Simulation summary

Compound	Theory	Result
Sn (100) bonded to SrVO3 (110)	r²SCAN+rVV10	work of separation (WoS) 0.66 J/m2; work of adhesion (limited to the metal's work of cohesion) 0.66 J/m2; Young contact angle θY 84 °; equilibrium interfacial distance d0 2.03 Å
Ca2ZnN2 (001)/Cs2O (0001) interface	r²SCAN+rVV10	work of interfacial separation 0.26 J/m2; closest atomic contact across the interface 3.42 Å; potential step due to the interface dipole 0.20 eV